N interstitial in an Mo(110)/amorphous Al2O3/Mo(110) stack, separation of 1.3 Å from the electrode's top atomic plane facing interface 1, areal concentration 8.9×10¹³ cm⁻² by DFT-HSE06 (remark: one site in one model; not checked against measurements) => formation energy at the electrode's Fermi level (against N2 molecules) -1.52 eV
F interstitial in a TiN(001)/monoclinic HfO2(010)/TiN(001) stack containing 3.7 additional O per nm², separation of 2.6 Å from the electrode's top atomic plane facing interface 1, areal concentration 9.4×10¹³ cm⁻² by LAK (remark: one site in one model; includes a wider rearrangement of the stack; not checked against measurements) => formation energy at the electrode's Fermi level (against F2 molecules) -3.22 eV
O vacancy in a stack of amorphous Al2O3 sandwiched between TiN(001) electrodes, distance to the outermost electrode plane 5.3 Å, interface 2, in am-Al2O3, coordination 3 Al, sheet density 8.6×10¹³ cm⁻² by DFT-HSE06 (remark: one site in one model; not checked against measurements) => formation energy at the electrode's Fermi level (against O2 molecules) 5.75 eV, scavenging energy to move this site's O into the electrode (negative if favourable) (on an inner site of the electrode's N, which is pushed towards the interface or into it) 6.61 eV, scavenging energy to move this site's O into the electrode (negative if favourable) (in a vacancy of N that the electrode already has) 1.72 eV, energy to move this site's O to the nearer interface (negative if favourable) 1.50 eV
Si on Hf's site in a stack of amorphous HfO2 between W(110) electrodes with 6.2 more O per nm², distance to the outermost electrode plane 3.2 Å, interface 1, in am-HfO2, coordination 7 O, sheet density 8.8×10¹³ cm⁻² by DFT-HSE06 (remark: one site in one model; includes a wider rearrangement of the stack; a hybrid's energy for a metal is a doubtful reference; not checked against measurements) => formation energy at the electrode's Fermi level (against Si and hcp Hf) 3.34 eV
Al substituting for Hf in a Pt(111)/monoclinic HfO2(010)/Pt(111) stack, in m-HfO2, 10.5 Å from the outermost atomic plane of the electrode at interface 2, coordinated by 7 O, 9.4×10¹³ cm⁻² by LAK (remark: one site in one model; run without spin; not checked against measurements) => formation energy at the electrode's Fermi level (against fcc Al and hcp Hf) 3.23 eV
H interstitial in an Ru(0001)/amorphous HfO2/Ru(0001) stack, 7.5 Å from the electrode surface plane at interface 1, inside amorphous HfO2, 10.5×10¹³ cm⁻² by DFT-HSE06 (remark: one site in one model; includes a wider rearrangement of the stack; run without spin; only one void was searched; not checked against measurements) => formation energy at the electrode's Fermi level (against H2 molecules) -0.98 eV
interstitial F in a stack of orthorhombic Hf0.5Zr0.5O2 between TiN(111) electrodes with 5.6 more O per nm², within the electrode, d = 1.6 Å from interface 1, 6.3×10¹³ cm^-2 by DFT-r2SCAN (remark: one site in one model; the defect moves or rebonds away from this site; not checked against measurements) => formation energy at the electrode's Fermi level (against F2 molecules) -1.34 eV
La substituting for Zr in a TiN(001)/monoclinic ZrO2(010)/TiN(001) stack carrying 5.5 extra O atoms per nm², in m-ZrO2, 10.8 Å from the outermost atomic plane of the electrode at interface 1, coordinated by 7 O, 9.2×10¹³ cm⁻² by DFT-HSE06 (remark: one site in one model; a hybrid's energy for a metal is a doubtful reference; not checked against measurements) => formation energy at the electrode's Fermi level (against double hcp La and hcp Zr) 1.36 eV
interstitial O in a stack of monoclinic HfO2(010) between Mo(110) electrodes with 5.6 more O per nm², within the electrode, d = 3.3 Å from interface 1, 9.4×10¹³ cm^-2 by DFT-HSE06 (remark: one site in one model; not checked against measurements) => formation energy at the electrode's Fermi level (against O2 molecules) -0.51 eV
O vacancy in a stack of amorphous HfO2 sandwiched between Ti3AlC(001) electrodes, distance to the outermost electrode plane 3.8 Å, interface 1, in am-HfO2, coordination 4 Hf, sheet density 7.2×10¹³ cm⁻² by DFT-HSE06 (remark: one site in one model; includes a false magnetism of the electrode; not checked against measurements) => formation energy at the electrode's Fermi level (against O2 molecules) 6.23 eV, scavenging energy to move this site's O into the electrode (negative if favourable) (between the electrode's inner atoms) 2.00 eV, scavenging energy to move this site's O into the electrode (negative if favourable) (in a vacancy of C that the electrode already has) 0.65 eV, energy to move this site's O to the nearer interface (negative if favourable) 1.51 eV
oxygen vacancy in TiN(001)/a-Ta2O5/TiN(001) stack with 5.2 extra O atoms per nm², distance to the outermost electrode plane 6.2 Å, interface 1, in am-Ta2O5, coordination 3 Ta, sheet density 8.6×10¹³ cm⁻² by LAK (remark: one site in one model; includes a wider rearrangement of the stack; a lone defect's would differ; not checked against measurements) => formation energy at the electrode's Fermi level (against O2 molecules) 3.20 eV, scavenging energy to move this site's O into the electrode (negative if favourable) (on an inner site of the electrode's N, which is pushed towards the interface or into it) 3.54 eV, scavenging energy to move this site's O into the electrode (negative if favourable) (in a vacancy of N that the electrode already has) -1.40 eV, energy to move this site's O to the nearer interface (negative if favourable) 1.62 eV
oxygen vacancy in W(110)/a-Al2O3/W(110) stack, 1.3 angstrom from the electrode's outer atomic plane at interface no. 2, bonding partners 1 Al and 3 W, 8.8×10¹³ per square centimetre by LAK (remark: one site in one model; not checked against measurements) => formation energy at the electrode's Fermi level (against O2 molecules) 4.38 eV, scavenging energy to move this site's O into the electrode (negative if favourable) (between the electrode's inner atoms) 5.12 eV, energy to move this site's O to the nearer interface (negative if favourable) 0.20 eV
F interstitial in an Ru(0001)/amorphous Al2O3/Ru(0001) stack, separation of 2.2 Å from the electrode's top atomic plane facing interface 1, areal concentration 10.5×10¹³ cm⁻² by DFT-HSE06 (remark: one site in one model; run without spin; not checked against measurements) => formation energy at the electrode's Fermi level (against F2 molecules) -3.39 eV
an O vacancy in a stack of monoclinic HfO2(001) between TaC(001) electrodes, 2.1 Å from the electrode's outer plane at interface 2, at a site bonded to 2 Hf + 1 Ta, 7.5×10¹³ per cm² by DFT-HSE06 (remark: one site in one model; includes another atom's leaving its site; not checked against measurements) => formation energy at the electrode's Fermi level (against O2 molecules) 4.43 eV, scavenging energy to move this site's O into the electrode (negative if favourable) (between the electrode's inner atoms) 5.91 eV, scavenging energy to move this site's O into the electrode (negative if favourable) (in a vacancy of C that the electrode already has) 2.13 eV, energy to move this site's O to the nearer interface (negative if favourable) -0.22 eV
oxygen vacancy in TiN(001)/a-SiO2/TiN(001) stack with 1.7 extra O atoms per nm², distance to the outermost electrode plane 5.8 Å, interface 1, in am-SiO2, coordination 2 Si, sheet density 8.6×10¹³ cm⁻² by DFT-HSE06 (remark: one site in one model; not checked against measurements) => formation energy at the electrode's Fermi level (against O2 molecules) 5.55 eV, scavenging energy to move this site's O into the electrode (negative if favourable) (on an inner site of the electrode's N, which is pushed towards the interface or into it) 3.98 eV, scavenging energy to move this site's O into the electrode (negative if favourable) (in a vacancy of N that the electrode already has) 1.40 eV, energy to move this site's O to the nearer interface (negative if favourable) 1.66 eV